DFT results

compound; symmetry; case; theory; result; measured
Pb₄Pd₃; #164; -; r2SCAN+rVV10; "volumetric mass density 11.68 g/cc; E_coh 3.87 eV per atom; total density of states (TDOS) at EF 0.387 per eV per atom"; -
4H-BP (thickness 20 µm, doping 7e15 cm⁻³); -; -; PBE bands corrected to HSE06 with PBE electron-phonon scattering, in an energy-diffusion equation; field strength for an electron impact ionisation rate of 10⁴ per cm 1.26 MV/cm; -
Ga₅La₃BaSi; #38; -; r2SCAN meta-GGA; mean atomic volume 26.6 Å³ per atom; -
CdMgK₄O₄; #23; -; r2SCAN meta-GGA; computed energy gap 2.47 eV; -
Be incorporated in a 4-nanometer Ga₂₃In₁₃N₃₆ film; -; -; VASP (HSE06 on PBE+U geometries); "trap level above the valence band edge 0.7425 eV; log₁₀ τ_SRH -8.28 s; log₁₀ IQE at 10 A/cm² -0.719 %"; -
hexagonal 4H-SiC with Al at a doping level of 10^19.05 cm⁻³ (growth conditions: 1900 °C, anion share 0.8); -; -; VASP (PBEsol with hybrid band edges); "log10 p (cm^-3) 16.67; acceptor depth 0.354 eV; log10 of the compensating charge density in cm⁻³ 15.63; log10 concentration at the solubility limit (at./cm³) 19.93; chemical potential excess over saturation -0.654 eV"; -
Ir₂PaB₂C; #139; Hᵢ center; r2SCAN meta-GGA; "Eb of one added H atom -0.56 eV; ΔV on adding one H atom 2.3 Å^3; change in total magnetic moment of the cell on adding one H atom -1.27 μ_B"; -
Hg₃Se₂F₂; #199; -; r2SCAN+rVV10; "volumetric mass density 9.28 g/cc; energy above the convex hull of competing phases -45 meV atom⁻¹; E_coh 2.25 eV per atom"; -
LaCuBiSb; P4/nmm; (001) surface; RPBE; "H adsorption energy (RPBE) -0.09 eV; RPBE adsorption energy of CH₃ 0.65 eV; ΔE_H* − ΔE_CH₃* from RPBE -0.74 eV"; -
Ca2PdPt; Fm-3m; (111) surface; DFT (PBE); specific surface energy 0.83 J/m2; -
ZrF₆-pillared Zn(pyrazine)2 framework; -; -; our DFT code (PBE-D4); "PLD 3.88 Å; BE of CO₂ 49.9 kJ/mol; BE of C₂H₂ 55.6 kJ/mol; Eb(Xe) 38.4 kJ/mol"; -
LAU-type SiO₂ (250 K, 6 bar); -; -; PBE-D3(BJ); energy relative to quartz 11.5 kJ/mol per T; -
SiSb; P63/mmc; -; r2SCAN meta-GGA; mean atomic volume 29.9 Å³ per atom; -
hcp Cd; -; -; r2SCAN+rVV10; "volumetric mass density 8.72 g/cc; E_coh 1.33 eV per atom; total density of states (TDOS) at EF 0.224 per eV per atom"; density = 8.65 g/cm³ (distorted hexagonal), cohesive energy = 1.17 eV per atom (hcp)
Pd₂ThGe₂ (103); #139; -; PET-MAD; "energy of the H₂ dissociation transition state, optimised and evaluated with a machine-learned interatomic potential 0.29 eV; ΔE_ads of undissociated H₂ (relaxed and computed with an ML potential) -0.05 eV; E_ads(dissociated H₂, adjacent fragments, MLIP//MLIP) 0.21 eV"; -
HKMG stack (TiN gate, 2.75 nm HfO₂, 0.4 nm SiO₂ interlayer) with 1 Sc at the cap plane, 3 atom(s) missing from the O plane, 4 missing from the contact plane and 1 C present in the second plane; -; -; our DFT code (r2SCAN); "threshold voltage 0.263 V; log₁₀ of the gate current density Jg -6.29 A/cm²; sheet carrier concentration in the channel 7.30 10¹²/cm²; effective metal work function 4.47 eV"; -
IrLaAs (112); #109; -; r2SCAN+rVV10; specific surface energy 1.20 J/m2; -
SrRhGe; Pnma; (101) surface; r2SCAN meta-GGA; specific surface energy 0.75 J/m2; -
Nb; -; -; DFT (PBE); ΔEf 0.00 eV per atom; -
Ge: germanium with 1 B and 1 N added, and 3 Ge removed, in charge state −1, structure 2a10d7; -; -; our DFT code (PBEsol); E − E_initial -0.39 eV; -
Al₂Ba₃Si₂H₄; #166; -; r2SCAN+rVV10; "volumetric mass density 3.80 g/cc; E_coh 3.58 eV per atom"; -
RhMgSb; #62; -; r2SCAN meta-GGA; mean atomic volume 18.9 Å³ per atom; -
3C-GaN (thickness 10 µm, doping 1e16 cm⁻³); -; -; VASP (mBJ); "electron drift velocity at breakdown 0.938 10⁷ cm/s; hole ionization threshold 4.04 eV"; -
Sn₆Cu₃Sm₂ (001); #107; -; RPBE; "DFT-RPBE H₂ dissociation barrier starting from the gas-phase molecule 0.89 eV; RPBE energy of H₂ fragments coadsorbed on neighboring sites 0.87 eV; H₂ dissociation TS energy (RPBE) 0.89 eV"; -